Q: What does hybrid DFT (HSE06) give for BaSnCO (P3m1) (constrained to the BaGeCO lattice)?
A: The calculated band gap is 1.85 eV.

Q: What does hybrid DFT (HSE06) give for Gd2CF2 (P-3m1)?
A: The calculated band gap is 1.41 eV.

Task: estimate the SevenNet-l3i5 (machine-learned potential) result for InScO$_3$ (R32).
Answer: modulus of rigidity (Hill average) 64.42 GPa, E$_{VRH}$ 170.8 GPa, C$_{11}$ 268.0 GPa, C$_{12}$ 141.1 GPa, C$_{13}$ 111.9 GPa and C$_{33}$ 219.3 GPa

Task: estimate the DFT (PBEsol) result for a 2D sheet of CrOCl (chromium(III) oxide chloride) (strained +1.6% along both in-plane axes).
Answer: magnetic moment 1.00 μB per atom